Simulation summary

formula, case, functional, remark, NQCC C_Q for Ga-71 [MHz]
a-InGaZnO4, "Ga atom (bonded to 4 O; 2.66 Å from the defect) at interstitial H (charge -1; as a hydroxyl; nearest metals Ga at 2.2 Å, Zn at 2.3 Å, Ga at 2.7 Å, Ga at 2.7 Å and In at 3.0 Å)", HSE06 on r²SCAN geometries, "such values missed their lab check; a learned potential made the glass; metals trap two of the electrons, and in HSE06 such forms are almost never as stable as charge +1", 15.1